Simulation summary

With DFT (PBEsol), we obtain for an indium-for-mercury substitution (4-fold site) in Cs<sub>5</sub>Hg<sub>19</sub> (I4/m) (substituted fraction x = 1/19) a ΔE<sub>sub</sub> of 0.40 eV.
With PET-OMat-S (machine-learned potential), we obtain for a hafnium-for-calcium substitution (next to 12 Al, 3 Ba and 1 Ca) in ordered Ba<sub>0.25</sub>Ca<sub>0.75</sub>Al<sub>2</sub> (P3m1) (substituted fraction x = 1/9) a ΔE<sub>sub</sub> of 0.87 eV.
With hybrid DFT (HSE06), we obtain for a magnesium-for-aluminum substitution in AlAsGa<sub>2</sub>Sb<sub>2</sub> (Cm) (substituted fraction x = 1/6) (remark: doubtful: it includes the strain energy of another functional's geometry) a ΔE<sub>sub</sub> of 0.76 eV.
Calculations on a cadmium-for-silver substitution in AgAl<sub>2</sub>LiSe<sub>4</sub> (I-42m) (substituted fraction x = 1/5) with hybrid DFT (HSE06) (remark: doubtful: it includes the strain energy of another functional's geometry) yield a ΔE<sub>sub</sub> of 1.16 eV.
With DFT (r2SCAN), we obtain for a carbon-for-sulfur substitution (3-fold site) in Al<sub>5</sub>S<sub>8</sub> (F-43m) (substituted fraction x = 1/32) a ΔE<sub>sub</sub> of 0.86 eV.
With DFT (r2SCAN), we obtain for a silver-for-lead substitution (site 4 of 4) in Pb<sub>4</sub>S<sub>3</sub>Se<sub>2</sub>Sn (Imm2) (substituted fraction x = 1/12) a ΔE<sub>sub</sub> of 1.36 eV.
With DFT (PBEsol), we obtain for a sulfur-for-phosphorus substitution (site 1 of 3) in P<sub>3</sub>W<sub>2</sub> (C2/m) (substituted fraction x = 1/18) a ΔE<sub>sub</sub> of -0.32 eV.
Calculations on a sodium-for-scandium substitution in CrB-type scandium monosilicide (substituted fraction x = 1/14) with DFT (PBEsol) yield a ΔE<sub>sub</sub> of 2.60 eV.
Calculations on P substituting for Sb (4-fold site) in LaIrPdSb2 (Cmme) (1 in 12) with mBEEF (remark: doubtful: it includes the strain energy of another functional's geometry) yield a ΔE<sub>sub</sub> of -0.21 eV.
Calculations on a scandium-for-bismuth substitution in anti-ThCr2Si2-type BiLa<sub>2</sub>O<sub>2</sub> (substituted fraction x = 1/5) with PET-OMat-S (machine-learned potential) yield a ΔE<sub>sub</sub> of 1.84 eV.
With SevenNet-0 (machine-learned potential), we obtain for a phosphorus-for-carbon substitution (next to 2 Ta and 4 Ti) in ordered TiTa<sub>0.5</sub>Nb<sub>0.5</sub>C<sub>2</sub> (Pmmm) (substituted fraction x = 1/16) a ΔE<sub>sub</sub> of 0.13 eV.
Calculations on a silicon-for-gallium substitution (5-fold site) in gallia (Ga<sub>2</sub>O<sub>3</sub>) (R3m) (substituted fraction x = 1/14) with TM (remark: doubtful: it includes the strain energy of another functional's geometry) yield a ΔE<sub>sub</sub> of -1.21 eV.
Calculations on a sulfur-for-nitrogen substitution in Hf<sub>2</sub>InN (R-3m) (substituted fraction x = 1/7) with DFT (PBEsol) yield a ΔE<sub>sub</sub> of 1.83 eV.
With DFT (PBEsol), we obtain for a gallium-for-silicon substitution in Mn<sub>5</sub>Si<sub>3</sub> (P6<sub>3</sub>/mcm) (substituted fraction x = 1/12) (remark: doubtful: the cells may be in different spin or electronic states, so their differences needn't come from the stated change) a ΔE<sub>sub</sub> of 1.22 eV.
Calculations on a titanium-for-iron substitution in tavorite FFeO<sub>4</sub>S (C2/c) (substituted fraction x = 1/4) with DFT (r2SCAN) (remark: not the ground state; doubtful) yield a ΔE<sub>sub</sub> of -4.92 eV.
Calculations on a fluorine-for-oxygen substitution (3-fold site) in MnNa<sub>2</sub>O<sub>6</sub>Te (R3) (substituted fraction x = 1/24) with DFT (r2SCAN) yield a ΔE<sub>sub</sub> of -0.90 eV.
Calculations on a scandium-for-yttrium substitution in CuMg<sub>3</sub>Y<sub>2</sub> (R-3m) (substituted fraction x = 1/8) with DFT (PBEsol) yield a ΔE<sub>sub</sub> of 0.24 eV.
With DFT (PBEsol), we obtain for Co substituting for Cu (5-fold site) in La2PdCu3Zn4 (P-4m2) (1 in 12) a ΔE<sub>sub</sub> of 0.20 eV.
With DFT (LDA), we obtain for a molybdenum-for-tantalum substitution in tantalum digermanide (TaGe<sub>2</sub>) (P3<sub>2</sub>12) (substituted fraction x = 1/9) (remark: doubtful: it includes the strain energy of another functional's geometry) a ΔE<sub>sub</sub> of 0.43 eV.
Calculations on a titanium-for-plutonium substitution in cubic Laves phase Pt<sub>2</sub>Pu (substituted fraction x = 1/8) with DFT (r2SCAN) yield a ΔE<sub>sub</sub> of 0.75 eV.
With hybrid DFT (HSE06), we obtain for Hg substituting for In in Au4InSn2 (Pbam) (1 in 4) a ΔE<sub>sub</sub> of 0.48 eV.
With GAM, we obtain for Zn substituting for Hg (site 1 of 3) in Cd5Hg3Se4Te4 (Pm) (1 in 6) (remark: doubtful: it includes the strain energy of another functional's geometry) a ΔE<sub>sub</sub> of -0.66 eV.
With r2SCAN+rVV10, we obtain for a cadmium-for-bismuth substitution (site 2 of 2) in Bi<sub>2</sub>InO<sub>6</sub>Sc (R3) (substituted fraction x = 1/8) a ΔE<sub>sub</sub> of 1.44 eV.
With DFT (PBEsol), we obtain for Co substituting for Si in orthorhombic BeSiN2 (Pna21) (1 in 8) (remark: doubtful: the cell isn't fully relaxed) a ΔE<sub>sub</sub> of 5.97 eV.